Simulation summary

YRuPO (space group P4/nmm, No. 129)
functional: PBEsol+DMFT
largest long-lived d-shell local moment in the paramagnetic state: 0.067 Bohr magnetons
maximum short-time (τ = 0) d-shell moment: 1.441 Bohr magnetons

CsCl-type TiCo, substitutional silver on the titanium site (AgTi), 25% Ag
functional: PBEsol+DMFT
largest long-lived d-shell local moment in the paramagnetic state: 0.235 Bohr magnetons
maximum short-time (τ = 0) d-shell moment: 1.623 Bohr magnetons

tetrataenite (NiFe)
functional: PBEsol+DMFT
largest long-lived d-shell local moment in the paramagnetic state: 2.235 Bohr magnetons
maximum short-time (τ = 0) d-shell moment: 2.586 Bohr magnetons

MnRh₂Pd₆ (space group C2/m, No. 12)
functional: PBEsol+DMFT
remark: not the ground state
largest long-lived d-shell local moment in the paramagnetic state: 4.028 Bohr magnetons
maximum short-time (τ = 0) d-shell moment: 4.119 Bohr magnetons

Mg₂MnAu₉ (space group P4/mmm, No. 123), neutral gold monovacancy (VAu) (site 2 of 4), 24-atom cell
functional: PBEsol+DMFT
remark: doubtful: differences from other cells or methods may come from unequal k-meshes, smearings or other settings
largest long-lived d-shell local moment in the paramagnetic state: 3.842 Bohr magnetons
maximum short-time (τ = 0) d-shell moment: 3.904 Bohr magnetons

4Hb-tantalum(IV) sulfide, substitutional vanadium on the tantalum site (site 1 of 2), 1 in 12
functional: PBEsol+DMFT
largest long-lived d-shell local moment in the paramagnetic state: 1.945 Bohr magnetons
maximum short-time (τ = 0) d-shell moment: 2.439 Bohr magnetons

barium iron tantalate (Ba₂FeTaO₆) (space group P4/mmm, No. 123)
functional: PBEsol+DMFT
remark: not the ground state
largest long-lived d-shell local moment in the paramagnetic state: 4.647 Bohr magnetons
maximum short-time (τ = 0) d-shell moment: 4.682 Bohr magnetons

vanadium diselenide (VSe₂) (space group P6₃/mmc, No. 194)
functional: PBEsol+DMFT
largest long-lived d-shell local moment in the paramagnetic state: 0.660 Bohr magnetons
maximum short-time (τ = 0) d-shell moment: 1.951 Bohr magnetons

BaLaNi₂As₂ (space group P3̄m1, No. 164), substitutional lead on the arsenic site (PbAs), 1 in 8
functional: PBEsol+DMFT
largest long-lived d-shell local moment in the paramagnetic state: 0.159 Bohr magnetons
maximum short-time (τ = 0) d-shell moment: 0.982 Bohr magnetons

ZrNbMn4 (space group F-43m)
functional: PBEsol+DMFT
largest long-lived d-shell local moment in the paramagnetic state: 1.127 Bohr magnetons
maximum short-time (τ = 0) d-shell moment: 2.342 Bohr magnetons

VW2 (space group I4/mmm)
functional: PBEsol+DMFT
largest long-lived d-shell local moment in the paramagnetic state: 0.000 Bohr magnetons
maximum short-time (τ = 0) d-shell moment: 1.780 Bohr magnetons
quasiparticle mass enhancement factor m*/mb: 1.078

K₂TiFeO₆ (space group P4mm, No. 99), neutral oxygen monovacancy (VO) (next to 1 Ti), 40-atom cell
functional: PBEsol+DMFT
largest long-lived d-shell local moment in the paramagnetic state: 3.823 Bohr magnetons
maximum short-time (τ = 0) d-shell moment: 3.955 Bohr magnetons